DFT results

1. PaICl6 (space group P-1): r²SCAN+rVV10 shifted to the HSE06 gap direct absorption onset at α = 1 μm⁻¹ 3.04 eV, calculated absorption onset relative to the band gap 0.22 eV, direct absorption onset at α = 10 μm⁻¹ 3.29 eV, direct optical absorption coefficient α at λ = 589 nm 0.00 per μm, ideal solar cell efficiency for a 0.5 μm thick absorber with direct absorption only 4.1 %
2. CsF$_5$Pb (space group Imma, #74): r²SCAN shifted to the HSE06 gap direct absorption onset at α = 1 μm⁻¹ 5.39 eV, calculated absorption onset relative to the band gap 0.48 eV, direct absorption onset at α = 10 μm⁻¹ 5.70 eV, direct optical absorption coefficient α at λ = 589 nm 0.00 per μm, ideal solar cell efficiency for a 0.5 μm thick absorber with direct absorption only 0.0 %
3. C$_6$H$_5$IO (space group P2$_1$2$_1$2$_1$, #19): r²SCAN+rVV10 shifted to the HSE06 gap direct absorption onset at α = 1 μm⁻¹ 4.61 eV, calculated absorption onset relative to the band gap 0.13 eV, direct absorption onset at α = 10 μm⁻¹ 4.75 eV, direct optical absorption coefficient α at λ = 589 nm 0.00 per μm, ideal solar cell efficiency for a 0.5 μm thick absorber with direct absorption only 0.0 %
4. InNb2F11 (space group Ibam): r²SCAN shifted to the HSE06 gap direct absorption onset at α = 1 μm⁻¹ 3.37 eV, calculated absorption onset relative to the band gap 0.10 eV, direct absorption onset at α = 10 μm⁻¹ 3.50 eV, direct optical absorption coefficient α at λ = 589 nm 0.00 per μm, ideal solar cell efficiency for a 0.5 μm thick absorber with direct absorption only 1.9 %
5. C$_6$H$_{13}$Cl$_2$NO$_5$ (space group P2$_1$, #4): r²SCAN+rVV10 shifted to the HSE06 gap direct absorption onset at α = 1 μm⁻¹ 6.24 eV, calculated absorption onset relative to the band gap 0.04 eV, direct absorption onset at α = 10 μm⁻¹ 6.57 eV, direct optical absorption coefficient α at λ = 589 nm 0.00 per μm, ideal solar cell efficiency for a 0.5 μm thick absorber with direct absorption only 0.0 %
6. BaCoCsF$_6$ (space group Imma, #74): r²SCAN+U shifted to the HSE06 gap direct absorption onset at α = 1 μm⁻¹ 4.08 eV, calculated absorption onset relative to the band gap 0.05 eV, direct absorption onset at α = 10 μm⁻¹ 4.86 eV, direct optical absorption coefficient α at λ = 589 nm 0.00 per μm, ideal solar cell efficiency for a 0.5 μm thick absorber with direct absorption only 0.0 %
7. Li$_2$O$_6$TeW (space group P2$_1$/c, #14): r²SCAN shifted to the HSE06 gap direct absorption onset at α = 1 μm⁻¹ 4.98 eV, calculated absorption onset relative to the band gap 0.06 eV, direct absorption onset at α = 10 μm⁻¹ 5.20 eV, direct optical absorption coefficient α at λ = 589 nm 0.00 per μm, ideal solar cell efficiency for a 0.5 μm thick absorber with direct absorption only 0.0 %
8. Rb2NiRhF6 (space group I4/mmm): r²SCAN+U shifted to the HSE06 gap direct absorption onset at α = 1 μm⁻¹ 3.05 eV, calculated absorption onset relative to the band gap 0.29 eV, direct absorption onset at α = 10 μm⁻¹ 3.07 eV, direct optical absorption coefficient α at λ = 589 nm 0.00 per μm, ideal solar cell efficiency for a 0.5 μm thick absorber with direct absorption only 2.3 %
9. C$_{15}$H$_{15}$NO (space group P2$_1$, #4): r²SCAN+rVV10 shifted to the HSE06 gap direct absorption onset at α = 1 μm⁻¹ 5.37 eV, calculated absorption onset relative to the band gap 0.10 eV, direct absorption onset at α = 10 μm⁻¹ 5.39 eV, direct optical absorption coefficient α at λ = 589 nm 0.00 per μm, ideal solar cell efficiency for a 0.5 μm thick absorber with direct absorption only 0.0 %
10. Cd$_2$Cs$_6$O$_5$ (space group Cm, #8): r²SCAN+rVV10 shifted to the HSE06 gap direct absorption onset at α = 1 μm⁻¹ 2.90 eV, calculated absorption onset relative to the band gap 0.24 eV, direct absorption onset at α = 10 μm⁻¹ 3.47 eV, direct optical absorption coefficient α at λ = 589 nm 0.00 per μm, ideal solar cell efficiency for a 0.5 μm thick absorber with direct absorption only 5.3 %
11. F$_{12}$Ge$_5$ (space group P2$_1$/c, #14): r²SCAN shifted to the HSE06 gap direct absorption onset at α = 1 μm⁻¹ 5.89 eV, calculated absorption onset relative to the band gap 0.06 eV, direct absorption onset at α = 10 μm⁻¹ 5.98 eV, direct optical absorption coefficient α at λ = 589 nm 0.00 per μm, ideal solar cell efficiency for a 0.5 μm thick absorber with direct absorption only 0.0 %
12. NaPmS$_2$ (space group R-3m, #166): r²SCAN shifted to the HSE06 gap (remark: 4f levels left out) direct absorption onset at α = 1 μm⁻¹ 3.79 eV, calculated absorption onset relative to the band gap 0.69 eV, direct absorption onset at α = 10 μm⁻¹ 3.82 eV, direct optical absorption coefficient α at λ = 589 nm 0.00 per μm, ideal solar cell efficiency for a 0.5 μm thick absorber with direct absorption only 0.2 %
13. Mn2SeBr2 (space group R-3m): r²SCAN+rVV10 shifted to the HSE06 gap direct absorption onset at α = 1 μm⁻¹ 3.87 eV, calculated absorption onset relative to the band gap 0.53 eV, direct absorption onset at α = 10 μm⁻¹ 3.90 eV, direct optical absorption coefficient α at λ = 589 nm 0.00 per μm, ideal solar cell efficiency for a 0.5 μm thick absorber with direct absorption only 0.1 %
14. Cl$_6$FrPa (space group R-3m, #166): r²SCAN+rVV10 shifted to the HSE06 gap direct absorption onset at α = 1 μm⁻¹ 4.47 eV, calculated absorption onset relative to the band gap 0.29 eV, direct absorption onset at α = 10 μm⁻¹ 4.53 eV, direct optical absorption coefficient α at λ = 589 nm 0.00 per μm, ideal solar cell efficiency for a 0.5 μm thick absorber with direct absorption only 0.0 %
15. TbLiP₄O₁₂ (space group #15): r²SCAN shifted to the HSE06 gap (remark: 4f levels left out) direct absorption onset at α = 1 μm⁻¹ 8.61 eV, calculated absorption onset relative to the band gap 0.49 eV, direct absorption onset at α = 10 μm⁻¹ 8.94 eV, direct optical absorption coefficient α at λ = 589 nm 0.00 per μm, ideal solar cell efficiency for a 0.5 μm thick absorber with direct absorption only 0.0 %
16. F$_5$K$_4$Tl (space group Immm, #71): r²SCAN shifted to the HSE06 gap direct absorption onset at α = 1 μm⁻¹ 4.60 eV, calculated absorption onset relative to the band gap 0.00 eV, direct absorption onset at α = 10 μm⁻¹ 5.39 eV, direct optical absorption coefficient α at λ = 589 nm 0.00 per μm, ideal solar cell efficiency for a 0.5 μm thick absorber with direct absorption only 0.0 %
17. C8H10F3N3O3 (space group P-1): r²SCAN+rVV10 shifted to the HSE06 gap direct absorption onset at α = 1 μm⁻¹ 4.47 eV, calculated absorption onset relative to the band gap 0.01 eV, direct absorption onset at α = 10 μm⁻¹ 4.75 eV, direct optical absorption coefficient α at λ = 589 nm 0.00 per μm, ideal solar cell efficiency for a 0.5 μm thick absorber with direct absorption only 0.0 %
18. CuNaS$_3$Th (space group Cmcm, #63): r²SCAN shifted to the HSE06 gap direct absorption onset at α = 1 μm⁻¹ 3.17 eV, calculated absorption onset relative to the band gap 0.34 eV, direct absorption onset at α = 10 μm⁻¹ 3.76 eV, direct optical absorption coefficient α at λ = 589 nm 0.00 per μm, ideal solar cell efficiency for a 0.5 μm thick absorber with direct absorption only 3.0 %
19. Cs$_4$F$_{10}$Ni$_3$ (space group Cmce, #64): r²SCAN+U shifted to the HSE06 gap direct absorption onset at α = 1 μm⁻¹ 6.26 eV, calculated absorption onset relative to the band gap 0.04 eV, direct absorption onset at α = 10 μm⁻¹ 7.03 eV, direct optical absorption coefficient α at λ = 589 nm 0.00 per μm, ideal solar cell efficiency for a 0.5 μm thick absorber with direct absorption only 0.0 %
20. Cl$_6$CsNaTe (space group P312, #149): r²SCAN+rVV10 shifted to the HSE06 gap direct absorption onset at α = 1 μm⁻¹ 3.99 eV, calculated absorption onset relative to the band gap 0.07 eV, direct absorption onset at α = 10 μm⁻¹ 4.01 eV, direct optical absorption coefficient α at λ = 589 nm 0.00 per μm, ideal solar cell efficiency for a 0.5 μm thick absorber with direct absorption only 0.0 %
21. BrCl$_2$Tl$_3$ (space group Immm, #71): r²SCAN+rVV10 shifted to the HSE06 gap direct absorption onset at α = 1 μm⁻¹ 2.90 eV, calculated absorption onset relative to the band gap 0.03 eV, direct absorption onset at α = 10 μm⁻¹ 3.88 eV, direct optical absorption coefficient α at λ = 589 nm 0.00 per μm, ideal solar cell efficiency for a 0.5 μm thick absorber with direct absorption only 5.5 %
22. CsO$_8$PmS$_2$ (space group P-3, #147): r²SCAN shifted to the HSE06 gap (remark: 4f levels left out) direct absorption onset at α = 1 μm⁻¹ 7.29 eV, calculated absorption onset relative to the band gap 0.01 eV, direct absorption onset at α = 10 μm⁻¹ 7.40 eV, direct optical absorption coefficient α at λ = 589 nm 0.00 per μm, ideal solar cell efficiency for a 0.5 μm thick absorber with direct absorption only 0.0 %
23. Mg4TiN4 (space group P-1): r²SCAN shifted to the HSE06 gap direct absorption onset at α = 1 μm⁻¹ 3.38 eV, calculated absorption onset relative to the band gap 0.60 eV, direct absorption onset at α = 10 μm⁻¹ 3.94 eV, direct optical absorption coefficient α at λ = 589 nm 0.00 per μm, ideal solar cell efficiency for a 0.5 μm thick absorber with direct absorption only 2.6 %
24. Ca$_4$CrFe$_3$O$_{10}$ (space group P2$_1$/c, #14): r²SCAN+U shifted to the HSE06 gap direct absorption onset at α = 1 μm⁻¹ 3.38 eV, calculated absorption onset relative to the band gap 0.34 eV, direct absorption onset at α = 10 μm⁻¹ 3.67 eV, direct optical absorption coefficient α at λ = 589 nm 0.00 per μm, ideal solar cell efficiency for a 0.5 μm thick absorber with direct absorption only 1.8 %
25. Ba$_2$F$_8$Po (space group Imm2, #44): r²SCAN shifted to the HSE06 gap direct absorption onset at α = 1 μm⁻¹ 6.61 eV, calculated absorption onset relative to the band gap 0.23 eV, direct absorption onset at α = 10 μm⁻¹ 6.63 eV, direct optical absorption coefficient α at λ = 589 nm 0.00 per μm, ideal solar cell efficiency for a 0.5 μm thick absorber with direct absorption only 0.0 %
26. AmNaO$_8$W$_2$ (space group I-4, #82): r²SCAN shifted to the HSE06 gap direct absorption onset at α = 1 μm⁻¹ 3.59 eV, calculated absorption onset relative to the band gap 0.06 eV, direct absorption onset at α = 10 μm⁻¹ 5.66 eV, direct optical absorption coefficient α at λ = 589 nm 0.00 per μm, ideal solar cell efficiency for a 0.5 μm thick absorber with direct absorption only 0.7 %
27. As$_2$GdNaO$_7$ (space group C2, #5): r²SCAN shifted to the HSE06 gap direct absorption onset at α = 1 μm⁻¹ 5.93 eV, calculated absorption onset relative to the band gap 0.26 eV, direct absorption onset at α = 10 μm⁻¹ 6.81 eV, direct optical absorption coefficient α at λ = 589 nm 0.00 per μm, ideal solar cell efficiency for a 0.5 μm thick absorber with direct absorption only 0.0 %
28. Ba3P6O6N8 (space group P-3): r²SCAN shifted to the HSE06 gap direct absorption onset at α = 1 μm⁻¹ 6.37 eV, calculated absorption onset relative to the band gap 0.34 eV, direct absorption onset at α = 10 μm⁻¹ 7.11 eV, direct optical absorption coefficient α at λ = 589 nm 0.00 per μm, ideal solar cell efficiency for a 0.5 μm thick absorber with direct absorption only 0.0 %
29. I$_4$InLiO$_{12}$ (space group P-1, #2): r²SCAN+rVV10 shifted to the HSE06 gap direct absorption onset at α = 1 μm⁻¹ 4.72 eV, calculated absorption onset relative to the band gap 0.05 eV, direct absorption onset at α = 10 μm⁻¹ 5.11 eV, direct optical absorption coefficient α at λ = 589 nm 0.00 per μm, ideal solar cell efficiency for a 0.5 μm thick absorber with direct absorption only 0.0 %
30. LiPaTiO5 (space group C2/c): r²SCAN shifted to the HSE06 gap + SOC direct absorption onset at α = 1 μm⁻¹ 5.13 eV, calculated absorption onset relative to the band gap 0.33 eV, direct absorption onset at α = 10 μm⁻¹ 5.56 eV, direct optical absorption coefficient α at λ = 589 nm 0.00 per μm, ideal solar cell efficiency for a 0.5 μm thick absorber with direct absorption only 0.0 %
31. AgS$_4$TaTl$_2$ (space group P2$_1$/c, #14): r²SCAN+rVV10 shifted to the HSE06 gap direct absorption onset at α = 1 μm⁻¹ 2.82 eV, calculated absorption onset relative to the band gap 0.02 eV, direct absorption onset at α = 10 μm⁻¹ 3.17 eV, direct optical absorption coefficient α at λ = 589 nm 0.00 per μm, ideal solar cell efficiency for a 0.5 μm thick absorber with direct absorption only 6.6 %
32. Er$_2$PbS$_4$ (space group Pnma, #62): r²SCAN shifted to the HSE06 gap (remark: 4f levels left out) direct absorption onset at α = 1 μm⁻¹ 3.47 eV, calculated absorption onset relative to the band gap 0.36 eV, direct absorption onset at α = 10 μm⁻¹ 3.77 eV, direct optical absorption coefficient α at λ = 589 nm 0.00 per μm, ideal solar cell efficiency for a 0.5 μm thick absorber with direct absorption only 1.3 %